Computed values

## monoclinic AlGa2As3 in C2
PET-OMAD-S+D3(BJ) (machine-learned potential) results
K_0: 70 GPa

## monoclinic Y6SiS5 in C2/m
HSE06 results
K_0: 91 GPa

## Y2PoTe in P4/mmm
HSE06 results
K_0: 62 GPa

## tetragonal Al5Co4Ir in P4/mmm
MACE-MPA-0 (machine-learned potential) results
K_0: 200 GPa

## rhombohedral Ga3In2AsSb4 in R3m
PBEsol results
K_0: 50 GPa

## tetragonal InPd3Mg4 in P4/mmm
HSE06 results
K_0: 79 GPa

## tetragonal MoTaTi4Zr2Ge4 in I4mm
r2SCAN results
K_0: 154 GPa

## monoclinic ordered Ta2.5Nb1.5N3 in C2/m
r2SCAN results
K_0: 319 GPa